Computed values

We ran r²SCAN on Pb substituting for Cu at the Σ5 (310)[001] symmetric tilt grain boundary in fcc Cu (one Pb atom per 0.20 nm² of boundary, pulled along its normal at 0 K with the lateral lattice held, 40-site bicrystal 3.6 Å across at its narrowest with boundaries 12 Å apart, strain counted from the clean bicrystal's length) and found that its distance between the Cu-Cu neighbours that the load stretches most (at 0% strain) is 2.51 Å and its radius of the largest void, to the nearest nucleus (at 0% strain) is 2.0 Å.